Calculated properties

BaAlSnH (space group P3m1) by DFT-PBEsol → single-crystal elastic constant C33 49.31 GPa, single-crystal elastic constant C44 36.02 GPa, Poisson's ratio (Voigt–Reuss–Hill average) 0.190, aggregate compressional wave velocity V$_{P}$ 4.184 km s⁻¹, shear sound speed (polycrystalline) 2.588 km s⁻¹, elastic Debye temperature θ$_{D}$ 297.1 K
Mg$_{2}$Rh$_{3}$In (space group Cmmm, no. 65) by PBEsol+DMFT → maximum PM-phase persistent d-shell moment 0.049 μ_B, maximum short-time (τ = 0) d-shell moment 1.080 μ_B, QP mass enhancement 1.137
zinc-blende AlP by DFT (LDA) → volume per atom 20.1 Å³/atom
Hf$_{2}$Pd$_{3}$Ag (space group P4mm, no. 99), uniaxially strained by +1% along [001] by MS2 → N(E) within ~0.2 eV of E$_{F}$ 0.377 states/eV per atom
Cu2FeBr4 (space group I-42m) by DFT-PBEsol → net magnetization 0.00 μB per atom
BaCu$_{2}$Ga (space group C2/m, no. 12) by rMS-RPBEl (remark: doubtful) → N(E) within ~0.4 eV of E$_{F}$ 0.586 states/eV per atom
BeHg$_{3}$TeS$_{3}$ (space group R3m, no. 160), uniaxially strained by -0.8% along [1$\bar{1}$00] by hybrid DFT (HSE06) (remark: without LO-TO splitting) → maximum zone-center phonon frequency (no LO-TO splitting) 504 cm⁻¹
GaBNAs (space group P-6m2) by rev-vdW-DF2 → softest optical mode frequency at q = 0 (negative if unstable) 30.34 cm⁻¹
Sc$_{4}$InGaN$_{2}$ (space group P$\bar{6}$m2, no. 187) by PET-OMat-S (machine-learned potential) → volume per atom 16.7 Å³/atom
β-Al$_{2}$TiO$_{5}$, uniaxially strained by +1% along [001] by PET-OMAD-S+D3(BJ) (machine-learned potential) → total energy per atom referenced to zero strain 0.769 meV per atom, uniaxial stress (+ tensile, − compressive) 2.389 GPa
ordered InSe$_{0.5}$S$_{0.5}$ (space group R3m, no. 160) by hybrid DFT (HSE06) → softest optical mode frequency at q = 0 (negative if unstable) 43.38 cm⁻¹
PdSeO$_{4}$ (space group C2/c, no. 15), uniaxially strained by +1.2% along [100] by DFT-PBEsol → softest optical mode frequency at q = 0 (negative if unstable) 94.62 cm⁻¹, average high-frequency dielectric constant 4.711, orientationally averaged refractive index in the long-wavelength limit 2.170